Calculated properties

La3CuGeSe7 (P6_3) | r2SCAN and r2SCAN+rVV10 (remark: signs depend on the cell's orientation) | purely electronic Pockels coefficient r51: 0.99 pm/V | purely electronic Pockels coefficient r13: 0.96 pm/V | purely electronic Pockels coefficient r33: -0.93 pm/V | purely electronic Pockels coefficient r41: 0.00 pm/V
Mg3HgSe4 (P-43m) | r2SCAN and r2SCAN+rVV10 (remark: signs depend on the cell's orientation) | purely electronic Pockels coefficient r41: -2.11 pm/V
HgCd3Te4 (P-4m2) | r2SCAN and r2SCAN+rVV10 (remark: signs depend on the cell's orientation) | purely electronic Pockels coefficient r51: 7.30 pm/V | purely electronic Pockels coefficient r13: 7.14 pm/V
BaGaAsO (P63mc) | r2SCAN meta-GGA (remark: signs depend on the cell's orientation) | purely electronic Pockels coefficient r33: 0.20 pm/V | purely electronic Pockels coefficient r51: 0.13 pm/V | purely electronic Pockels coefficient r13: 0.07 pm/V
ZnTiO3 (Cmc2_1) | r2SCAN meta-GGA (remark: signs depend on the cell's orientation) | purely electronic Pockels coefficient r42: 0.36 pm/V | purely electronic Pockels coefficient r51: 0.16 pm/V | purely electronic Pockels coefficient r33: 1.95 pm/V | purely electronic Pockels coefficient r23: 0.37 pm/V | purely electronic Pockels coefficient r13: 0.14 pm/V
LaYCu2O2Te2 (P4mm) | r2SCAN meta-GGA (remark: signs depend on the cell's orientation) | purely electronic Pockels coefficient r13: 0.34 pm/V | purely electronic Pockels coefficient r33: -0.39 pm/V | purely electronic Pockels coefficient r51: 0.40 pm/V
Sr6Ta2O11 (P1) | r2SCAN meta-GGA (remark: signs depend on the cell's orientation) | purely electronic Pockels coefficient r22: -0.18 pm/V | purely electronic Pockels coefficient r21: -0.07 pm/V | purely electronic Pockels coefficient r62: -0.07 pm/V | purely electronic Pockels coefficient r61: -0.06 pm/V | purely electronic Pockels coefficient r32: 0.16 pm/V | purely electronic Pockels coefficient r23: 0.04 pm/V
Sr2Ca2BiSbO (I4mm) | r2SCAN and r2SCAN+rVV10 (remark: signs depend on the cell's orientation) | purely electronic Pockels coefficient r13: -0.03 pm/V | purely electronic Pockels coefficient r51: -0.03 pm/V | purely electronic Pockels coefficient r33: -0.22 pm/V
huntite-type NdAl3(BO3)4 | r2SCAN meta-GGA (remark: signs depend on the cell's orientation) | purely electronic Pockels coefficient r11: 0.78 pm/V | purely electronic Pockels coefficient r41: 0.00 pm/V
Ba2Ag2TeSeF2 (P4mm) | r2SCAN meta-GGA (remark: signs depend on the cell's orientation) | purely electronic Pockels coefficient r13: -0.36 pm/V | purely electronic Pockels coefficient r51: -0.46 pm/V | purely electronic Pockels coefficient r33: -0.22 pm/V
Ge3(PO4)F3 (P1) | r2SCAN meta-GGA (remark: signs depend on the cell's orientation) | purely electronic Pockels coefficient r13: 0.15 pm/V | purely electronic Pockels coefficient r31: 0.34 pm/V | purely electronic Pockels coefficient r62: -0.06 pm/V | purely electronic Pockels coefficient r42: 0.15 pm/V | purely electronic Pockels coefficient r11: 0.36 pm/V | purely electronic Pockels coefficient r12: 0.13 pm/V
β-K2Hg3Ge2S8 | r2SCAN and r2SCAN+rVV10 (remark: signs depend on the cell's orientation) | purely electronic Pockels coefficient r61: 2.08 pm/V | purely electronic Pockels coefficient r12: 1.68 pm/V | purely electronic Pockels coefficient r43: -1.34 pm/V | purely electronic Pockels coefficient r63: 0.60 pm/V | purely electronic Pockels coefficient r41: 0.41 pm/V | purely electronic Pockels coefficient r52: 0.40 pm/V